crystal, space group, case, functional, cell volume per atom [A^3/atom]
Y7LuC3N, R3m, under an applied pressure of 1.5 GPa, HSE06, 22
Xe, P63/mmc, under an applied pressure of 6 GPa, PET-OMAD-S+D3(BJ) (machine-learned potential), 36